Crystal, Symmetry, System, Method, Vacuum work function [eV]
LaCu2P2 (100), No. 139, slab thickness = 5.8 Å, r2SCAN, 4.00
HfS (110), No. 109, slab thickness = 8.3 Å, LDA, 2.94